{"compound": "K2ThSnSeS3", "space_group": "Pm", "method": "DFT-PBEsol", "effective mass of electrons [m_0]": 0.80}
{"compound": "GeSi₇C₈", "space_group": "P-4m2", "method": "optB88-vdW", "remark": "doubtful", "effective mass of electrons [m_0]": 0.34}
{"compound": "YInN2", "space_group": "I41/amd", "method": "MVS", "effective mass of electrons [m_0]": 0.21}
{"compound": "RbBrF₂", "space_group": "R-3m", "method": "DFT-r2SCAN", "effective mass of electrons [m_0]": 1.15}